Calculated properties

According to r2SCAN, the (4 0 -1) PtIn surface (C2/m) has a work function Φ of 4.33 eV.

At the r2SCAN level, the (01-15) surface of La2Cu2Te (R-3m) shows a work function Φ of 3.17 eV.

At the r²SCAN+rVV10 level, the (001) surface of Ge34Sb5 (P-1) shows a work function Φ of 4.64 eV.

At the r²SCAN+rVV10 level, the (2 0 -1) Rh3Bi4 surface (C2/m) shows a work function Φ of 4.11 eV.

According to r2SCAN, the (1 0 1) ordered Hf0.5Ti0.5Pd surface (I4/mmm) has a work function Φ of 3.50 eV.

According to r2SCAN, the (0 0 1) Pd5Ge3 surface (C2/c) has a work function Φ of 4.59 eV.

At the r2SCAN level, the (1 1 0) OsGe surface (P2_13) shows a work function Φ of 5.14 eV.

At the r2SCAN level, the (121) surface of La4NiS3 (P2/c) (no spin) shows a work function Φ of 2.67 eV.